## monoclinic ZrO₂ (space group P2₁/c, monoclinic), K dopant on a Zr site
HSE06 results
minimum stable charge state: -3 e

## rhombohedral YOF, W dopant on an Y site
r2SCAN with HSE06 band edges results
remark: a charge may not be stable; the carriers may be the host's own
minimum stable charge state: -4 e

## Ge, O at a substitutional site
HSE06 results
remark: a charge may not be stable; a further charge may be stable; this method missed its lab check
minimum stable charge state: -2 e

## rutile MgF2 (space group P42/mnm), interstitial As
HSE06 results
remark: a lower state may be missing; this method missed its lab check
minimum stable charge state: -3 e